Calculated properties

Crystal  Symmetry  Method  Remark  Result
Co3Ni2Cu3  R3m  EAM (force field)  -  elastic modulus C44 57.66 GPa; Hill-averaged Poisson ratio 0.304
Sn3PtS8  P-3m1  PET-MAD-S 1.6+D3(BJ) (machine-learned potential)  -  elastic modulus C44 13.16 GPa; maximum zone-centre vibrational frequency of the computational cell 329.0 cm^-1; energy of mixing ΔE_mix (reference states: SnS2 and PtS2, both in space group P-3m1) 1.837 meV per atom; Hill-averaged Poisson ratio 0.246
LaCuCoP2  I-4m2  MACE-MPA-0 (machine-learned potential)  doubtful: it relaxed to a cell whose proportions differ from the given one's by over 8%  elastic modulus C44 45.10 GPa; Hill-averaged Poisson ratio 0.322; longitudinal sound velocity vl (polycrystalline) 4.890 km/s; polycrystalline shear wave velocity 2.508 km/s; θD from elastic constants 329.3 K
CaNi2Ga  P63/mmc  MACE-MPA-0 (machine-learned potential)  -  elastic modulus C44 22.39 GPa; Hill-averaged Poisson ratio 0.280; longitudinal sound velocity vl (polycrystalline) 4.634 km/s; polycrystalline shear wave velocity 2.560 km/s; θD from elastic constants 322.1 K
Ga4Al2N3AsP2  R3  SevenNet-l3i5 (machine-learned potential)  -  elastic modulus C44 25.12 GPa; maximum zone-centre vibrational frequency of the computational cell 468.5 cm^-1; energy of mixing ΔE_mix (reference states: Ga4Al2N3P3 and Ga4Al2N3As3, both in space group R3) 1.587 meV per atom; Hill-averaged Poisson ratio 0.348; empirically predicted hardness HV 3.910 GPa; longitudinal sound velocity vl (polycrystalline) 5.008 km/s
YSc2N3  P4/nmm  PBEsol  -  elastic modulus C44 145.8 GPa; Hill-averaged Poisson ratio 0.196; longitudinal sound velocity vl (polycrystalline) 8.788 km/s; polycrystalline shear wave velocity 5.402 km/s; θD from elastic constants 768.6 K
RhAg8  I4/mmm  MACE-MPA-0 (machine-learned potential)  -  elastic modulus C44 49.47 GPa; maximum zone-centre vibrational frequency of the computational cell 140.5 cm^-1; Hill-averaged Poisson ratio 0.345; longitudinal sound velocity vl (polycrystalline) 3.666 km/s; polycrystalline shear wave velocity 1.783 km/s; θD from elastic constants 229.8 K
RuIr2Si2  P-3m1  MACE-MPA-0 (machine-learned potential)  -  elastic modulus C44 126.3 GPa; Hill-averaged Poisson ratio 0.324; longitudinal sound velocity vl (polycrystalline) 5.395 km/s; polycrystalline shear wave velocity 2.751 km/s; θD from elastic constants 377.2 K
Rb2AsOF5  I4mm  SevenNet-l3i5 (machine-learned potential)  -  elastic modulus C44 6.60 GPa; Hill-averaged Poisson ratio 0.301; longitudinal sound velocity vl (polycrystalline) 2.552 km/s; polycrystalline shear wave velocity 1.363 km/s; θD from elastic constants 169.8 K
LiSrBi  P4/nmm  r²SCAN  -  elastic modulus C44 24.80 GPa; Hill-averaged Poisson ratio 0.206; longitudinal sound velocity vl (polycrystalline) 3.314 km/s; polycrystalline shear wave velocity 2.016 km/s; θD from elastic constants 214.8 K
MgSc2Si2  P4/mbm  PET-OMat-S (machine-learned potential)  -  elastic modulus C44 83.16 GPa; maximum zone-centre vibrational frequency of the computational cell 434.8 cm^-1; Hill-averaged Poisson ratio 0.232; longitudinal sound velocity vl (polycrystalline) 7.330 km/s; polycrystalline shear wave velocity 4.329 km/s; θD from elastic constants 537.9 K
GdCuIn  P-62m  MACE-MPA-0 (machine-learned potential)  -  elastic modulus C44 49.51 GPa; Hill-averaged Poisson ratio 0.304; longitudinal sound velocity vl (polycrystalline) 3.638 km/s; polycrystalline shear wave velocity 1.931 km/s; θD from elastic constants 229.4 K
LaRhCuZn  R3m  MACE-MPA-0 (machine-learned potential)  -  elastic modulus C44 17.87 GPa; Hill-averaged Poisson ratio 0.347; longitudinal sound velocity vl (polycrystalline) 3.542 km/s; polycrystalline shear wave velocity 1.712 km/s; θD from elastic constants 211.3 K
Pt8Sn  I4/mmm  SevenNet-l3i5 (machine-learned potential)  -  elastic modulus C44 59.26 GPa; Hill-averaged Poisson ratio 0.407; longitudinal sound velocity vl (polycrystalline) 3.826 km/s; polycrystalline shear wave velocity 1.513 km/s; θD from elastic constants 201.5 K
CdSn3Se4  P4/mmm  PET-MAD-S 1.6 (machine-learned potential)  -  elastic modulus C44 14.61 GPa; Hill-averaged Poisson ratio 0.299; longitudinal sound velocity vl (polycrystalline) 3.712 km/s; polycrystalline shear wave velocity 1.988 km/s; θD from elastic constants 222.4 K
Li2HgBr4  I-4  HSE06  -  elastic modulus C44 7.36 GPa; Hill-averaged Poisson ratio 0.297; longitudinal sound velocity vl (polycrystalline) 2.100 km/s; polycrystalline shear wave velocity 1.129 km/s; θD from elastic constants 120.6 K